DFT results

According to rev-vdW-DF2, SiHCl_ads on iridium (111) (remark: this method missed its lab check) has a formation energy E_f with respect to gaseous SiH4, HCl and H2 of -2.83 eV.